Si(100)-2×1 with the dangling bond of every dimer atom saturated by one Cl, etch step Cl2(g) → Cl (on the site's neighbour Si) + Cl (on the site's own Si), with the surface's Si-Si parted (the first reaction of Cl2 near the Si-Si back bond of (*O)(*Si)(*SiCl)SiCl; O inserted in one of its back bonds), periodic slab with a lateral area of 1.18 nm² by transition-state theory on r2SCAN+rVV10 (remark: this method missed its lab check on barriers; another bond may react more easily) → log10(r/s⁻¹) for barrier crossing per vacant site from the gas at 1 Torr and 25 °C -4.4, log10(r/s⁻¹) for barrier crossing per vacant site from the gas at 1 Torr and 250 °C -1.4, log10(r/s⁻¹) for barrier crossing per vacant site from the gas at 1 Torr and 600 °C 0.3, base-10 logarithm of the first-order rate constant in s⁻¹ for reaction of the adsorbed reactant at 25 °C 2.2, base-10 logarithm of the first-order rate constant in s⁻¹ for reaction of the adsorbed reactant at 250 °C 6.3
hydroxylated α-cristobalite SiO2(101) (single silanols, 4.9 OH/nm²), band of the antisymmetric C-H stretch of CH3 bonded to Si (6 modes per cell) at the reacting site after the step O-H* + SiMe3(NMe2) → O-SiMe3* + HNMe2, lateral cell size 1.6 nm² by rev-vdW-DF2 (remark: such values missed their lab check in r2SCAN+rVV10; the product may have lower forms) → intensity-weighted centroid of the harmonic frequencies 3014 1/cm
step SiH2I2* → SiHI2* + H* on O-precovered CsCl-type RuSi(110) (Ru/Si termination, 12.3 O nm⁻²), simulation cell of 0.97 nm² in the surface plane by harmonic transition-state theory on optB88-vdW//rev-vdW-DF2 (remark: the same calculation in rev-vdW-DF2 missed its lab check on clean surfaces' barriers; the layer has a lower arrangement that the search missed; the surface itself rearranges; counts from the reactant's rearranged layer; the search may have missed a lower arrangement of the layer; may include a further rebuilding of the surface) → log10 γ (reaction probability per gas-phase collision with the surface, no blocking by the layer, 300 °C) -6.3
reaction Ir(EtCp)(CO)2* → Ir(cyclo[C(CHCH3)CHCHCHCH])(CO)2* + H* on Ir(111) precovered with 5.6 NH per nm², simulation cell of 1.61 nm² in the surface plane by harmonic transition-state theory on r2SCAN+rVV10//rev-vdW-DF2 (remark: the same calculation in rev-vdW-DF2 missed its lab check on clean surfaces' barriers; the layer has a lower arrangement that the search missed; the layer rearranges into a higher form than its reference, and a lower one may exist; the search may have missed a lower arrangement of the layer; may be too fast, as any rise to the separated fragments isn't counted) → log10 γ (reaction probability per gas-phase collision with the surface, no blocking by the layer, 300 °C) 0.0
BP (F-43m) with O on 3.12% of the P sites (1.3×10²¹ cm⁻³), periodic array of neutral dopants, at the undoped r2SCAN lattice, site symmetry 3m, no spin-orbit coupling by LAK on r2SCAN geometries (remark: not checked against measurements) → dopant-induced shift ΔE of the lowest-lying sublevel of the majority-spin valence-band edge -0.191 eV, majority-spin VB edge spectral weight in the lowest split component 21 %, doping-induced shift of the second-lowest level of the split valence band edge (majority spin) -0.126 eV, spectral weight of the second-lowest-energy component of the split valence band maximum in the majority-spin channel 63 %, doping-induced shift of the third-lowest split valence-band-edge level (majority spin) 0.504 eV, spectral weight of the third-lowest VBM-derived level (majority spin) 10 %
N dangling bond (backed by three Ga) near the interface of HfO2 on GaN(0001), 1.1 Å into the GaN from interface 2, the N face, (000-1), of GaN against HfO2, total charge +1, reaction: N-H + H on an anion → bare N + H2 by DFT-r2SCAN (remark: one path at one site in one model; not checked against measurements) → energy of the reaction's starting state measured from an isolated uncharged dangling bond, H2 in vacuum and a hole at the GaN valence-band top -3.74 eV
Nb2O5 (amorphous), reaction Nb-O + CH3OH → Nb-OCH3 + H-O of one molecule with one Nb-O bond, for one 1.8 Å Nb–O bond selected for low product energy, attacked Nb coordinated by 5 O, leaving O by 2 Nb, Nb–O–Nb angle 142° by r2SCAN+rVV10 (remark: a learned potential made the glass; other bonds change too) → ΔE_ZPE (free gas + empty glass → pre-reactive complex) 0.08 eV
gas-phase dissociation YCl2(OSiMe3) → YCl(OSiMe3) + Cl by PBE0-D3(BJ)//ωB97X-D3(BJ) (remark: not checked against measurements) → BDE at 0 K 5.21 eV
amorphous InZnO_x (In/Zn = 1/1), Zn atom (bonded to 4 O; 3.84 Å from the defect) at an O vacancy with one H 3.6 Å away (charge -1; as H on metal; the missing O was bonded to 1 In and 3 Zn; the metals nearest to the vacant site are In at 2.0 Å, Zn at 2.1 Å, In at 2.4 Å, In at 2.6 Å and Zn at 3.1 Å) by HSE06 on r2SCAN geometries (remark: such values missed their lab check; a learned potential made the glass; it may ionize in a larger cell; metals trap two of the electrons, and in HSE06 such forms are almost never as stable as charge +1) → zinc-67 quadrupolar coupling C_Q 19.3 MHz
Ru(tmm)(CO)3 adsorbed on Al-terminated RuAl(100) precovered with 16.1 H per nm², 1.61 nm² cell, tmm: trimethylenemethane by optB88-vdW//rev-vdW-DF2 (remark: the same calculation in rev-vdW-DF2 missed its lab check on clean surfaces) → adsorption energy E_ads (negative = bound) -2.18 eV, ΔΔE_ads vs. clean surface (positive = weaker binding) -0.47 eV
TiAl (P4/mmm), interstitial Br, most stable site, Br next to 2 Al and 4 Ti, host Al displaced off the lattice sites, Br taken from Br2 gas by PBEsol on rescaled r2SCAN geometries (remark: not checked against measurements; run without spin, though r2SCAN would give the crystal moments) → solution energy without ZPE correction 3.22 eV, dissolution energy with r2SCAN zero-point correction 3.26 eV
gaseous Co(acac)(C4H6), name: (acetylacetonato)(butadiene)cobalt by ωB97M-V//ωB97X-D3(BJ) (remark: not checked against measurements; a ground state's spin is unsure; spin-contaminated) → vertical photodetachment energy of the anion 1.52 eV